{"formula": "ZrRh5Al4", "case": "(101) slab, roughly 9 angstroms thick, using the ordered phase's crystallographic axes, outermost aluminum atoms replaced by indium", "xc": "HSEsol", "vacuum work function [eV]": 3.8}
{"formula": "SrLaSi3", "sg": "Cmcm", "case": "(100) surface, 9.0 Å film", "xc": "hybrid DFT (HSE06)", "vacuum work function [eV]": 3.5}
{"formula": "BaCaAs2(11-20) surface", "sg": "P-6m2, no. 187", "case": "14.2 Å thin film", "xc": "DFT (LDA)", "vacuum work function [eV]": 2.9}
{"formula": "Ti4GaC2S", "sg": "P-6m2", "case": "(11-20) surface, 7.8 Å film", "xc": "SOGGA", "vacuum work function [eV]": 3.4}
{"formula": "ZrTe", "case": "(110) slab, roughly 10 angstroms thick", "xc": "DFT (LDA)", "vacuum work function [eV]": 4.2}
{"formula": "Ru3Pt2Ni", "sg": "Cm", "case": "(010) surface, 4.1 Å film", "xc": "HSE03", "remark": "doubtful", "vacuum work function [eV]": 4.7}
{"formula": "Pd3In(0001) surface", "sg": "P63/mmc, no. 194", "case": "20.4 Å thin film", "xc": "rev-vdW-DF2", "vacuum work function [eV]": 5.1}
{"formula": "LaAuGaAl2", "case": "(100) slab, approximately 9 Å in thickness, {100}-oriented in the parent tetragonal frame, zinc in place of the outermost aluminum", "xc": "HSE12s", "vacuum work function [eV]": 3.8}
{"formula": "SnSiTe3", "sg": "P-31m, no. 162", "case": "nanosheet, N = 2 layers", "xc": "r2SCAN+rVV10", "vacuum work function [eV]": 4.9}
{"formula": "BaMg2PtAu(100) surface", "sg": "I4mm, no. 107", "case": "4.4 Å thin film", "xc": "DFT (PBEsol)", "vacuum work function [eV]": 2.9}
{"formula": "Ba4Au3", "case": "(10-11) film, about 9 Å thick, with Ca for the outermost Ba", "xc": "BLYP", "vacuum work function [eV]": 1.2}
{"formula": "La2AgSi", "sg": "P21/m", "case": "(010) surface, 4.4 Å film", "xc": "DFT (PBEsol)", "vacuum work function [eV]": 2.5}